Computed values

Calculations on MgAl (Imma, orthorhombic) with MS2 yield a calculated band gap of 0.00 eV. Experimentally, MgAl (phase not stated) has a band gap of 0 eV (metallic, no gap).

With rVV10, we obtain for a 2D form of HfSeO (biaxial in-plane strain ε = +2%) a calculated band gap of 1.44 eV.